Simulation summary

gas-phase dissociative ionization e⁻ + SiCl2(SMe) → SiCl(SMe) + Cl⁺ + 2 e⁻ / r2SCAN-D4//ωB97X-D3(BJ) (remark: not checked against measurements) / thermochemical threshold energy at 0 K: 16.12 eV
gas-phase dissociative ionization e⁻ + dmap → CH2NMe2⁺ + MeCHO + 2 e⁻, parent molecule: 1-dimethylamino-2-propoxyl radical / PBE0-D3(BJ)//ωB97X-D3(BJ) (remark: not checked against measurements) / thermochemical threshold energy at 0 K: 5.76 eV
gas-phase dissociative ionization e⁻ + Nb(NtBu)Cl2 → Nb(NtBu)Cl + Cl⁺ + 2 e⁻ / r2SCAN-D4//ωB97X-D3(BJ) (remark: not checked against measurements) / thermochemical threshold energy at 0 K: 18.01 eV
electron-induced loss of a singly charged chlorine cation from gas-phase NbF3Cl2 leaving neutral NbF3Cl and 2 free electrons / B2GP-PLYP-D3(BJ)//ωB97X-D3(BJ) (remark: not checked against measurements) / thermochemical threshold energy at 0 K: 16.39 eV
the gas-phase dissociative electron attachment e⁻ + W(CF3)Cl5 → W(CF3)Cl4 + Cl⁻ / ωB97M-V//ωB97X-D3(BJ) (remark: not checked against measurements) / thermochemical threshold energy at 0 K: -1.57 eV
the gas-phase dissociative electron attachment e⁻ + FeCpEt(CO) → FeEt(CO) + Cp⁻ / B2GP-PLYP-D3(BJ)//ωB97X-D3(BJ) (remark: not checked against measurements; a ground state's spin is unsure; spin-contaminated) / thermochemical threshold energy at 0 K: 1.77 eV
the gas-phase dissociative ionization e⁻ + TiCl3(OCH2CF3) → TiCl3⁺ + OCH2CF3 + 2 e⁻ / B2GP-PLYP-D3(BJ)//ωB97X-D3(BJ) (remark: not checked against measurements) / thermochemical threshold energy at 0 K: 13.00 eV
the gas-phase ion-pair formation e⁻ + WPhF5 → WF5⁻ + Ph⁺ + e⁻ / B2GP-PLYP-D3(BJ)//ωB97X-D3(BJ) (remark: not checked against measurements) / thermochemical threshold energy at 0 K: 8.57 eV
reaction InH2(NH2)(g) + e⁻ → InH2(g) + NH2⁻(g) / ωB97M-V//ωB97X-D3(BJ) (remark: not checked against measurements) / thermochemical threshold energy at 0 K: 2.63 eV
gas-phase dissociative ionization e⁻ + Co(allyl)(CO) → Co(CO) + allyl⁺ + 2 e⁻ / CCSD(T)//ωB97X-D3(BJ) (remark: not checked against measurements) / thermochemical threshold energy at 0 K: 10.94 eV
electron-induced dipolar dissociation of gaseous CrOCl into Cl⁻ and CrO⁺ / ωB97M-V//ωB97X-D3(BJ) (remark: not checked against measurements) / thermochemical threshold energy at 0 K: 8.78 eV
gas-phase dissociative electron attachment e⁻ + SnMeI2 → SnMeI + I⁻ / PBE0-D3(BJ)//ωB97X-D3(BJ) (remark: not checked against measurements) / thermochemical threshold energy at 0 K: -1.41 eV
the gas-phase ion-pair formation e⁻ + AlF3(NCMe) → AlF2(NCMe)⁺ + F⁻ + e⁻, NCMe: acetonitrile / B2GP-PLYP-D3(BJ)//ωB97X-D3(BJ) (remark: not checked against measurements) / thermochemical threshold energy at 0 K: 9.57 eV
the gas-phase dissociative ionization e⁻ + AlBr3(thf) → AlBr3 + THF⁺ + 2 e⁻, thf: tetrahydrofuran / r2SCAN-D4//ωB97X-D3(BJ) (remark: not checked against measurements) / thermochemical threshold energy at 0 K: 10.45 eV
gas-phase DI channel e⁻ + CBrI → 2e⁻ + CI⁺ + Br / B2GP-PLYP-D3(BJ)//ωB97X-D3(BJ) (remark: this method's mean absolute error is over its lab check's limit) / thermochemical threshold energy at 0 K: 11.15 eV
reaction SiF(OH)2(g) + e⁻ → SiF(OH)(g) + OH⁻(g) / CCSD(T)//ωB97X-D3(BJ) (remark: not checked against measurements) / thermochemical threshold energy at 0 K: 1.61 eV
gas-phase ion-pair formation e⁻ + SnMe2(OH) → SnMe(OH)⁺ + CH3⁻ + e⁻ / ωB97M-V//ωB97X-D3(BJ) (remark: not checked against measurements) / thermochemical threshold energy at 0 K: 9.44 eV
gas-phase dissociative electron attachment e⁻ + NbCl4(SMe) → NbCl3(SMe) + Cl⁻ / PBE0-D3(BJ)//ωB97X-D3(BJ) (remark: not checked against measurements) / thermochemical threshold energy at 0 K: -0.61 eV
ion-pair production in the gas phase (e + InH2(PH3) → PH3⁺ + InH2⁻ + e) / r2SCAN-D4//ωB97X-D3(BJ) (remark: not checked against measurements) / thermochemical threshold energy at 0 K: 8.76 eV
electron-induced loss of a singly charged iodine cation from gas-phase CoOI leaving neutral CoO and 2 free electrons / ωB97M-V//ωB97X-D3(BJ) (remark: not checked against measurements; includes a large, rough spin-orbit shift) / thermochemical threshold energy at 0 K: 12.96 eV
gas-phase ion-pair formation e⁻ + InMe2(OMe) → InMe(OMe)⁺ + CH3⁻ + e⁻ / B2GP-PLYP-D3(BJ)//ωB97X-D3(BJ) (remark: not checked against measurements) / thermochemical threshold energy at 0 K: 9.14 eV
dissociative electron attachment to gas-phase IrBr3 yielding IrBr2⁻ + Br / CCSD(T)//ωB97X-D3(BJ) (remark: not checked against measurements) / thermochemical threshold energy at 0 K: -1.16 eV
Ge⁻ + I channel of DEA to gaseous GeI / r2SCAN-D4//ωB97X-D3(BJ) (remark: not checked against measurements) / thermochemical threshold energy at 0 K: 1.59 eV
dissociative electron attachment to gas-phase CHBrI2 yielding CHI2⁻ + Br / CCSD(T)//ωB97X-D3(BJ) (remark: not checked against measurements) / thermochemical threshold energy at 0 K: 0.52 eV
gas-phase dissociative electron attachment e⁻ + SiH2F(NsBu2) → SiHF(NsBu2) + H⁻ / ωB97M-V//ωB97X-D3(BJ) (remark: not checked against measurements) / thermochemical threshold energy at 0 K: 3.30 eV
gas-phase dissociative ionization e⁻ + InMe2(dmae) → InMe2 + dmae⁺ (rearranged) + 2 e⁻, dmae: 2-dimethylaminoethoxo / B2GP-PLYP-D3(BJ)//ωB97X-D3(BJ) (remark: not checked against measurements) / thermochemical threshold energy at 0 K: 8.94 eV
the gas-phase dissociative electron attachment e⁻ + GeF2(OH) → GeF(OH) + F⁻ / ωB97M-V//ωB97X-D3(BJ) (remark: not checked against measurements) / thermochemical threshold energy at 0 K: -0.47 eV
the gas-phase ion-pair formation e⁻ + SnOCl2 → SnCl2⁺ + O⁻ + e⁻ / r2SCAN-D4//ωB97X-D3(BJ) (remark: not checked against measurements) / thermochemical threshold energy at 0 K: 10.77 eV
gas-phase dissociative electron attachment e⁻ + Mo(iPrCp)H2 → MoH2 + iPrCp⁻ / B2GP-PLYP-D3(BJ)//ωB97X-D3(BJ) (remark: not checked against measurements) / thermochemical threshold energy at 0 K: 1.91 eV
gas-phase ion-pair formation e⁻ + MgCp → Mg⁺ + Cp⁻ + e⁻ / CCSD(T)//ωB97X-D3(BJ) (remark: not checked against measurements) / thermochemical threshold energy at 0 K: 7.80 eV
electron-induced loss of a singly charged fluorine cation from gas-phase HfFCl2 leaving neutral HfCl2 and 2 free electrons / PBE0-D3(BJ)//ωB97X-D3(BJ) (remark: not checked against measurements) / thermochemical threshold energy at 0 K: 24.19 eV
capture of a free electron by vapor-phase GeH(OH) with dissociation to GeH⁻ + OH / PBE0-D3(BJ)//ωB97X-D3(BJ) (remark: not checked against measurements) / thermochemical threshold energy at 0 K: 2.94 eV